[PET-OMat-S (machine-learned potential)] CdSiN2 (R3m, No. 160) (remark: without LO-TO splitting): ω_max(Γ) = 1039 cm⁻¹